{"formula": "Si(001)-(2×1):H surface with SB steps of the rebonded type, bare only at the reaction site", "case": "reaction SiH3Cl(g) → SiH3* + Cl* (dissociative adsorption) at the two atoms of the upper terrace's last dimer (bare Si and bare Si), surface cell area 4.73 nm²", "xc": "transition-state theory on HSE06-D3(BJ)//r2SCAN+rVV10", "remark": "r2SCAN+rVV10 missed its lab check on barriers", "log10(k/s⁻¹) from the adsorbed state at 800 °C": 11.0, "log10(k/s⁻¹) from the adsorbed state at 1000 °C": 11.0}